ordered Cd0.2Zn0.8S in R3m, No. 160 by PBE => me* 0.17 m_e
Ga2AlPAs2 in I-4m2, No. 119, ε_biax = -3.6% in the (100) plane, all other strains zero by r2SCAN+D3(BJ) => me* 0.34 m_e
magnesium titanate in P4mm, No. 99 by vdW-DF-C09 (remark: doubtful) => me* 0.90 m_e
ordered Sn0.5Ge2.5N4 in R-3m, No. 166, +2% uniaxial strain parallel to [1-100] by PBE => me* 0.14 m_e
B6N5As in R32, at 3 GPa by LDA => me* 0.65 m_e
ZnGeO2 in P4/nmm, No. 129 by rVV10 => me* 0.51 m_e
Sc2AlN3 in C2/m by r2SCAN => me* 0.28 m_e
Rb2AgSb in Cmcm, No. 63 by LDA => me* 0.25 m_e
Ca3AsI3 in Pm-3m, No. 221 by LDA => me* 0.29 m_e
GaInAl2N4 in P4/mmm, No. 123, under an applied pressure of 8 GPa by PBE+D3 => me* 0.27 m_e
Pb3STe2 in I4/mmm, No. 139, ε_biax = +1.6% in the (001) plane, all other strains zero by PBE => me* 0.18 m_e
InGaZnO4 in R3m, -1% uniaxial strain along [11-20] by PBEsol => me* 0.19 m_e [experimental value: unstrained InGaZnO4 (amorphous): electron mass = 0.34 m_e]